Computed values

1. intermetallic TiAg [Pm-3m]: r²SCAN N(E) within ~0.2 eV of EF 0.710 states/eV per atom, average band velocity magnitude at EF 3.689 10⁵ m/s, near-EF spin polarization 4.66 %, maximum local spin moment 0.715 Bohr magnetons
2. A15 Mo3Ga, under 4.5 GPa: PBE N(E) within ~0.2 eV of EF 0.459 states/eV per atom
3. L12 Pt3Zn, uniaxial [001] strain of +3%: AM05 N(E) within ~0.2 eV of EF 0.902 states/eV per atom
4. ordered Si1.5Ge0.5C [Imm2]: PBEsol N(E) within ~0.2 eV of EF 0.130 states/eV per atom
5. fluorite-type LuH2: WC N(E) within ~0.2 eV of EF 0.193 states/eV per atom, average band velocity magnitude at EF 7.167 10⁵ m/s, intraband plasma frequency ωp (isotropic average) 5.116 eV, orientation-averaged ρλ product 13.77 10⁻¹⁶ Ω m²
6. ZrHfCN [R3m]: PBE N(E) within ~0.2 eV of EF 0.244 states/eV per atom, average band velocity magnitude at EF 8.329 10⁵ m/s
7. manganese nickel nitride (MnNi3N) [P4/mmm]: LDA N(E) within ~0.2 eV of EF 0.989 states/eV per atom, near-EF spin polarization -17.06 %, maximum local spin moment 2.927 Bohr magnetons
8. MoAl4 [Immm], on the lattice of MoGa4: PBEsol (remark: doubtful) N(E) within ~0.2 eV of EF 0.129 states/eV per atom
9. intermetallic La3Tl [Pm-3m]: PBEsol N(E) within ~0.2 eV of EF 1.375 states/eV per atom
10. intermetallic CaZn5 [P6/mmm]: r²SCAN N(E) within ~0.2 eV of EF 0.319 states/eV per atom
11. zirconium rhenium sulfide (ZrReS4) [P-6m2]: LDA (VWN) N(E) within ~0.2 eV of EF 0.595 states/eV per atom
12. intermetallic La2Pd3IrSn4 [P4mm]: PBE N(E) within ~0.2 eV of EF 0.615 states/eV per atom